Calculated properties

| Formula | Space group | System | Method | Remark | Result |
|---|---|---|---|---|---|
| aluminium nitride | P6$_{3}$mc, hexagonal | hexagonal wurtzite, one-dimensional strain perpendicular to (10$\bar{1}$0), lateral cell dimensions kept constant | RPBE | - | true tensile stress σ at ε = 17.2% 39.7 GPa; true tensile stress σ at ε = 18% 39.5 GPa; true tensile stress σ at ε = 19.5% 38.5 GPa; true tensile stress σ at ε = 21% 34.7 GPa |
| a-SiO$_{2}$ surface at a coverage of 4.1 OH/nm² | - | band of the O-H stretch of hydrogen-bonded OH bonded to Si (the higher in wavenumber of 2 such; one mode per cell) at the reacting site before the step O-H* + SiMe2(NMe2)2 → O-SiMe(NMe2)2* + CH4, cell area 1.5 nm² | GGA-PBEsol | such values missed their lab check in r2SCAN+rVV10; one small patch, and a learned potential made the glass | harmonic frequency ω 3364 cm-1 |
| amorphous multicomponent oxide with In, Ga and Zn cations in a mole ratio of 2:2:1 | - | O atom (bonded to 3 In and 1 Ga; 3.96 Å from the defect) at interstitial H (charge +1; as a hydroxyl; nearest metals In at 2.6 Å, In at 2.8 Å, In at 2.9 Å, In at 3.0 Å and Ga at 3.1 Å) | LAK on r2SCAN geometries | such values missed their lab check; a learned potential made the glass | C_Q(¹⁷O) 3.17 MHz |
| YAG (yttrium aluminum garnet) | Ia$\bar{3}$d, cubic | interstitial Na | r²SCAN | a lower state may be missing | number of unpaired electrons per defect of charge +1 0.0; number of unpaired electrons per defect of charge 0 1 |
| gaseous NiBr⁻ | - | triplet, anion of: nickel monobromide | ωB97M-V//ωB97X-D3(BJ) | the singlet is spin-contaminated, so the true gap is probably about twice this; a ground state's spin is unsure | ΔE(triplet → singlet) excluding zero-point energy 0.18 eV |
| SiHF$_{3}$(ads) on NiSi(111) with Ni/Si termination | - | - | optB88-vdW//rev-vdW-DF2 | the same calculation in rev-vdW-DF2 missed its lab check | energy of adsorption (negative = exothermic) -0.31 eV; formation energy E$_{f}$ with respect to gaseous HF, SiH$_{4}$ and H$_{2}$ -4.38 eV |
| O$_{2}$ as a molecular interstitial in a low-density model of amorphous InGaZnO$_{4}$ at 5.53 g/cm³ | - | charge -2, as a peroxide ion, with O bonded to Ga at 2.00 Å, Ga at 2.12 Å, and O bonded to Ga at 2.02 Å, In at 2.21 Å | r²SCAN | a learned potential made the glass | length of the O-O bond 1.496 Å; maximum harmonic wavenumber ν̃_max of the defect atoms, host held fixed 834 cm-1; mean Bader atomic charge Q$_{B}$ of the specified O atoms -0.73 e |
| elementary step CHCHO* + * → C$_{2}$H$_{2}$* + O* on W(110) | - | - | r2SCAN+rVV10//rev-vdW-DF2 | not checked against measurements | reaction energy with each species adsorbed separately -2.87 eV |